First-principles data

GaCuTi<sub>2</sub> [P4/mmm, #123] by DFT-r2SCAN => K<sub>0</sub> 130 GPa